Computed values

* Na2Ag3Cd [R-3m]: DFT-r2SCAN reflectance (450 nm) 82 %, reflectance (550 nm) 86 %, reflectance (633 nm) 86 %, reflectance (650 nm) 86 %
* Sr₂PdPt₄Sn₃ [P4̄m2, no. 115]: DFT-r2SCAN reflectance (450 nm) 47 %, reflectance (550 nm) 52 %, reflectance (633 nm) 59 %, reflectance (650 nm) 57 %
* Ta₂WRu₅B₂ [P4/mbm, no. 127]: DFT-r2SCAN reflectance (450 nm) 58 %, reflectance (550 nm) 55 %, reflectance (633 nm) 53 %, reflectance (650 nm) 53 %
* La₂Pd₂Te [P4/mbm, no. 127]: r2SCAN+rVV10 reflectance (450 nm) 42 %, reflectance (550 nm) 44 %, reflectance (633 nm) 50 %, reflectance (650 nm) 50 %
* Zr₄CuGe [P4/mcc, no. 124]: DFT-r2SCAN reflectance (450 nm) 46 %, reflectance (550 nm) 56 %, reflectance (633 nm) 56 %, reflectance (650 nm) 56 %
* ScZrInGa [P4mm, no. 99]: DFT-r2SCAN reflectance (450 nm) 49 %, reflectance (550 nm) 50 %, reflectance (633 nm) 50 %, reflectance (650 nm) 49 %
* Ca3La2Ru2 [C2/m]: DFT-r2SCAN reflectance (450 nm) 47 %, reflectance (550 nm) 50 %, reflectance (633 nm) 54 %, reflectance (650 nm) 55 %
* CaCo₂B₂ [Fddd, no. 70]: DFT-r2SCAN reflectance (450 nm) 42 %, reflectance (550 nm) 53 %, reflectance (633 nm) 55 %, reflectance (650 nm) 55 %
* LaAs₂P₃ [P2₁/m, no. 11]: DFT-r2SCAN reflectance (450 nm) 42 %, reflectance (550 nm) 42 %, reflectance (633 nm) 42 %, reflectance (650 nm) 42 %
* ScCoIn5 [P4/mmm]: DFT-r2SCAN reflectance (450 nm) 58 %, reflectance (550 nm) 65 %, reflectance (633 nm) 60 %, reflectance (650 nm) 59 %
* C14 Mo₂Co₃Si: DFT-r2SCAN reflectance (450 nm) 60 %, reflectance (550 nm) 62 %, reflectance (633 nm) 61 %, reflectance (650 nm) 60 %
* CaAu₃Ge₂ [C2/m, no. 12]: DFT-r2SCAN reflectance (450 nm) 57 %, reflectance (550 nm) 61 %, reflectance (633 nm) 61 %, reflectance (650 nm) 60 %
* Sc₂Rh₆P [Fm3̄m, no. 225]: DFT-r2SCAN reflectance (450 nm) 50 %, reflectance (550 nm) 61 %, reflectance (633 nm) 60 %, reflectance (650 nm) 60 %
* Th5Pb4 [P63/mcm]: DFT-r2SCAN reflectance (450 nm) 50 %, reflectance (550 nm) 56 %, reflectance (633 nm) 54 %, reflectance (650 nm) 55 %
* La2Pd3AuSn4 [P-4m2]: DFT-r2SCAN reflectance (450 nm) 37 %, reflectance (550 nm) 52 %, reflectance (633 nm) 55 %, reflectance (650 nm) 55 %
* Sr3Ni2Ge3 [Cmcm]: DFT-r2SCAN reflectance (450 nm) 39 %, reflectance (550 nm) 41 %, reflectance (633 nm) 48 %, reflectance (650 nm) 48 %
* YZn₃ [Cmcm, no. 63]: DFT-r2SCAN reflectance (450 nm) 54 %, reflectance (550 nm) 62 %, reflectance (633 nm) 66 %, reflectance (650 nm) 67 %
* LaMoMnSi2 [I-4m2]: DFT-r2SCAN reflectance (450 nm) 49 %, reflectance (550 nm) 49 %, reflectance (633 nm) 52 %, reflectance (650 nm) 52 %
* YAsO [Imm2, no. 44]: DFT-r2SCAN reflectance (450 nm) 43 %, reflectance (550 nm) 51 %, reflectance (633 nm) 46 %, reflectance (650 nm) 44 %
* AgAuTe [F4̄3m, no. 216]: DFT-r2SCAN reflectance (450 nm) 40 %, reflectance (550 nm) 36 %, reflectance (633 nm) 34 %, reflectance (650 nm) 34 %
* LaAuSn₂ [Immm, no. 71]: DFT-r2SCAN reflectance (450 nm) 55 %, reflectance (550 nm) 52 %, reflectance (633 nm) 53 %, reflectance (650 nm) 53 %
* ZrRhGe [P6̄2m, no. 189]: DFT-r2SCAN reflectance (450 nm) 52 %, reflectance (550 nm) 51 %, reflectance (633 nm) 48 %, reflectance (650 nm) 49 %
* MgNiPdZn [I4̄m2, no. 119]: DFT-r2SCAN reflectance (450 nm) 59 %, reflectance (550 nm) 58 %, reflectance (633 nm) 59 %, reflectance (650 nm) 61 %
* ScRh₃ [I4/mmm, no. 139]: DFT-r2SCAN reflectance (450 nm) 60 %, reflectance (550 nm) 63 %, reflectance (633 nm) 64 %, reflectance (650 nm) 65 %
* YGe [I4₁/amd, no. 141]: DFT-r2SCAN reflectance (450 nm) 46 %, reflectance (550 nm) 47 %, reflectance (633 nm) 45 %, reflectance (650 nm) 44 %
* La3CuAl [C2/m]: DFT-r2SCAN reflectance (450 nm) 60 %, reflectance (550 nm) 62 %, reflectance (633 nm) 61 %, reflectance (650 nm) 62 %
* ScNi₂Cu₃ [P6/mmm, no. 191]: DFT-r2SCAN reflectance (450 nm) 59 %, reflectance (550 nm) 58 %, reflectance (633 nm) 55 %, reflectance (650 nm) 57 %
* Ba₂AuSn [P4/mmm, no. 123]: DFT-r2SCAN reflectance (450 nm) 47 %, reflectance (550 nm) 53 %, reflectance (633 nm) 53 %, reflectance (650 nm) 51 %
* Ti₆InSb [Pm3̄, no. 200]: DFT-r2SCAN reflectance (450 nm) 53 %, reflectance (550 nm) 56 %, reflectance (633 nm) 55 %, reflectance (650 nm) 55 %
* Ca6CuIn5 [Cmmm]: DFT-r2SCAN reflectance (450 nm) 55 %, reflectance (550 nm) 57 %, reflectance (633 nm) 60 %, reflectance (650 nm) 61 %
* LaPd₃O₄ [Pm3̄n, no. 223]: DFT-r2SCAN reflectance (450 nm) 35 %, reflectance (550 nm) 32 %, reflectance (633 nm) 30 %, reflectance (650 nm) 29 %
* HfTaNi₆ [P6̄m2, no. 187]: DFT-r2SCAN reflectance (450 nm) 63 %, reflectance (550 nm) 58 %, reflectance (633 nm) 57 %, reflectance (650 nm) 58 %